DFT results

| Formula | Symmetry | System | Theory | Remark | Result |
|---|---|---|---|---|---|
| PbCd3Se3S | Cm | - | r2SCAN | - | hole mass (harmonic mean over directions) 0.880 m_e; shear modulus (Hill average) 8.05 GPa; Young's modulus (Hill average) 22.37 GPa; energy of mixing from PbCd3S4 and PbCd3Se4 in the Cm structure -2.938 meV/atom; Poisson's ratio (Hill average) 0.389; longitudinal speed of sound in a polycrystal 2.753 km/s |
| HfZrCoAs | - | (100)-cut slab, film thickness ~10 Å, plane indexed on the ordered lattice | PBEsol+DMFT | - | largest lasting moment of a d shell in the paramagnet 0.100 μB; largest instantaneous moment of a d shell 1.438 μB; mass enhancement of the quasiparticles 1.076 |
| ZrSnS₄ | Pmc2₁, orthorhombic | atomically thin sheet, 2L | PET-OMAD-S+D3(BJ) (machine-learned potential) | - | cleavage energy 0.58 J/m² |
| CaSc₂Pd₂ | P4/mbm, tetragonal | neutral native palladium interstitial (Pdᵢ), 30-atom cell, chemical potentials of the pure elements | r2SCAN+SOC | doubtful: it includes the strain energy of another functional's geometry | formation energy -0.95 eV |
| LuZnSn2 | P4/nmm | (100) surface, 8.5 Å film | HSE06 | - | density of states within about 0.2 eV of the Fermi level 0.386 states/eV per atom |
| BaH4O2Br2 | C2/c | N substituting for O, 1 in 16 | r2SCAN+D3(BJ) | doubtful: the result may have an error that comes from the set-up or the analysis | largest spin moment on one atom 0.302 μB |
| VCr7 | Cmmm | - | PBEsol | - | volume 11.3 Å³ per atom |
| Cd₃HgSe₄(110) | Pmn2₁, orthorhombic | 11.3-Å-thick slab | vdW-DF2 | doubtful: it includes the strain energy of another functional's geometry | surface energy 0.28 J/m² |
| Bi₄As₂S₃ | P3̄m1, trigonal | tellurium-on-sulfur substitution (TeS) (3-fold site), 1-in-12 replacement | HSE06+D3(BJ) | - | calculated widest gap near the Fermi level 0.623 eV; calculated gap between filled and empty levels 0.623 eV |
| ScVO3 | Pnma | - | GAM | - | calculated band gap 0.00 eV |
| Sr₂MgAu₃Al₄ | C222, orthorhombic | thallium-on-aluminum substitution (TlAl) (site 1 of 3), 1-in-12 replacement | PBEsol | - | density of states within about 0.4 eV of the Fermi level 0.491 states/eV per atom |
| In₂Al₃N₅(100) | C2, monoclinic | 10.9-Å-thick slab | HSE06 | - | surface energy 2.78 J/m² |
| ScRu₄Sn₃ | I4/mmm, tetragonal | arsenic-on-tin substitution (AsSn) (site 2 of 2), 1-in-12 replacement | r2SCAN | - | density of states within about 0.4 eV of the Fermi level 0.235 states/eV per atom |
| RhCo₃Ag₂ | P1, triclinic | - | HSE06 | - | magnetic moment 1.18 μB per atom |
| LiPoO₂Br(010) | P2₁/m, monoclinic | 8.2-Å-thick slab | mBEEF | - | electron affinity 3.87 eV |
| Na₂TiTeO₆(112̄0) | R3̄, rhombohedral | 10.8-Å-thick slab | PBEsol | - | surface energy 1.05 J/m² |
| MnCu₃Al₆ | P3m1, trigonal | - | MACE-MPA-0 (machine-learned potential) | - | volume 14.8 Å³ per atom |
| TaPd | P4/mmm, tetragonal | - | SevenNet-0 (machine-learned potential) | - | formation energy -0.24 eV per atom |
| MgSc₂Zn(110) | P4mm, tetragonal | 6.6-Å-thick slab | PET-OMAD-S (machine-learned potential) | - | surface energy 1.07 J/m² |
| PuCl₃ | P6₃/m, hexagonal | - | HSE06 | doubtful | calculated band gap 0.00 eV |
| MnFeCo2Ni4 | P4/mmm | - | AM05 | - | density of states within about 0.4 eV of the Fermi level 1.105 states/eV per atom; spin polarisation near the Fermi level -27.35 %; largest spin moment on one atom 3.051 μB |
| Sc₃CuZn₃Si₂ | P6̄2m, hexagonal | - | r2SCAN-L | - | volume 16.2 Å³ per atom |
| Cs₂KHSe₂O₈ | C2/m, monoclinic | - | PBEsol | - | formation energy -1.34 eV per atom |
| Sc₃SeS₂ | Immm, orthorhombic | - | optB86b-vdW | doubtful: it includes the strain energy of another functional's geometry | formation energy -1.94 eV per atom |